At the DFT-PBEsol level, A15 tungsten (-1% uniaxial strain along [110]) (remark: doubtful) shows a density of states within about 0.2 eV of the Fermi level of 0.364 states/eV per atom.

At the DFT (LDA) level, HgSnS [Cmcm] (at 1 GPa) shows a density of states within about 0.2 eV of the Fermi level of 0.122 states/eV per atom.

According to DFT (r2SCAN), PtZn2Sn [P6_3/mmc] (on the lattice of PtZn2Ge) (remark: doubtful: the k-mesh, or the interpolation on it, may be too coarse) has a density of states within about 0.2 eV of the Fermi level of 0.196 states/eV per atom.

According to DFT (r2SCAN), Co4Rh [I4/m] has a density of states within about 0.2 eV of the Fermi level of 0.793 states/eV per atom, a spin polarisation near the Fermi level of -64.57 % and a largest spin moment on one atom of 1.977 μB.

At the MS2 level, Ba2Pt4CuGe3 [P-4m2] shows a density of states within about 0.2 eV of the Fermi level of 0.567 states/eV per atom.

According to DFT-PBEsol, Cd4GeSTe4 [I4mm] has a density of states within about 0.2 eV of the Fermi level of 0.292 states/eV per atom.

According to revTPSS, Co3CuAl4 [P4/mmm] has a density of states within about 0.2 eV of the Fermi level of 0.373 states/eV per atom.

According to DFT-PBEsol, Ti2ZnGa3 [Cmmm] (-1.5% uniaxial strain along [100], other dimensions held) has a density of states within about 0.2 eV of the Fermi level of 0.437 states/eV per atom, an energy relative to the unstrained cell of 2.343 meV/atom and a uniaxial stress, positive in tension of -3.379 GPa.

At the DFT (LDA) level, InBN2 [P-6m2] (on the lattice of GaBN2) shows a density of states within about 0.2 eV of the Fermi level of 0.211 states/eV per atom and a mean Fermi velocity of 4.174 10⁵ m/s.

At the hybrid DFT (HSE06) level, Mg2AuCu3 [R-3m] shows a density of states within about 0.2 eV of the Fermi level of 0.322 states/eV per atom.

At the hybrid DFT (HSE06) level, Nb3GaN [Cmcm] shows a density of states within about 0.2 eV of the Fermi level of 0.395 states/eV per atom, a shear modulus (Hill average) of 102.0 GPa, a Young's modulus (Hill average) of 266.2 GPa, a Poisson's ratio (Hill average) of 0.305, a longitudinal speed of sound in a polycrystal of 6.579 km/s and a transverse speed of sound in a polycrystal of 3.485 km/s.

At the r²SCAN+SOC level, Pd2CuSn [Fm-3m] (at 4 GPa) shows a density of states within about 0.2 eV of the Fermi level of 0.355 states/eV per atom, a mean Fermi velocity of 9.860 10⁵ m/s and an enthalpy relative to the P4/mmm structure of -33.76 meV/atom.

According to vdW-DF-C09, RuAgPtNiAl4 [Pmmm] has a density of states within about 0.2 eV of the Fermi level of 0.302 states/eV per atom.

At the DFT (r2SCAN) level, trigonal barium disilicide (+1.5% biaxial strain in the (11-20) plane, other dimensions held) shows a density of states within about 0.2 eV of the Fermi level of 0.265 states/eV per atom, a mean Fermi velocity of 5.622 10⁵ m/s, an energy relative to the unstrained cell of 4.050 meV/atom and a mean in-plane stress, positive in tension of 1.801 GPa.

According to r²SCAN+SOC, BaAg2ZnPb [Imm2] has a density of states within about 0.2 eV of the Fermi level of 0.354 states/eV per atom.

According to DFT-PBEsol, V4Zn4Co [I4/mmm] (on the lattice of V4CoNi4) has a density of states within about 0.2 eV of the Fermi level of 0.830 states/eV per atom.

At the DFT-PBEsol level, YRu [Pm-3m] (-1.5% uniaxial strain along [111]) shows a density of states within about 0.2 eV of the Fermi level of 0.884 states/eV per atom, a mean Fermi velocity of 5.431 10⁵ m/s, an energy relative to the unstrained cell of 1.247 meV/atom and a uniaxial stress, positive in tension of -1.525 GPa.

At the DFT (r2SCAN) level, V5CuC2 [Immm] shows a density of states within about 0.2 eV of the Fermi level of 0.610 states/eV per atom.

At the hybrid DFT (HSE06) level, TiRuAl5 [P4/mmm] (-3% biaxial strain in the (001) plane) shows a density of states within about 0.2 eV of the Fermi level of 0.247 states/eV per atom.

At the HISS level, VCoGe2 [P4/nmm] (-1% biaxial strain in the (001) plane) shows a density of states within about 0.2 eV of the Fermi level of 0.276 states/eV per atom.

According to WC, Au2CuGe4 [R-3m] has a density of states within about 0.2 eV of the Fermi level of 0.402 states/eV per atom.

At the vdW-DF-C09 level, Ir2AgZn5 [I4/mmm] shows a density of states within about 0.2 eV of the Fermi level of 0.376 states/eV per atom.

According to DFT (r2SCAN), FePt6Ni [P4/mmm] (-1% biaxial strain in the (001) plane) has a density of states within about 0.2 eV of the Fermi level of 0.828 states/eV per atom and a largest spin moment on one atom of 3.592 μB.

At the DFT (r2SCAN) level, BaMnNiP2 [I-4m2] shows a density of states within about 0.2 eV of the Fermi level of 0.404 states/eV per atom.